* 2H-GaP, +1.5% uniaxial strain along [1-100]: WC harmonic mean of the directional hole effective masses 0.254 m₀; vs experiment: unstrained GaP (F-43m): hole mass 0.6 m_e (weighted average)
* Cd3HgZn2Te6 (P3m1), at 1.5 GPa: BLYP harmonic mean of the directional hole effective masses 0.157 m₀
* orthorhombic HgCd₂F₆ (Immm), +2% biaxial strain in the (100) plane: LDA (remark: doubtful) harmonic mean of the directional hole effective masses 5.201 m₀
* LaYLu2O6 (P-3m1): PBEsol harmonic mean of the directional hole effective masses 1.171 m₀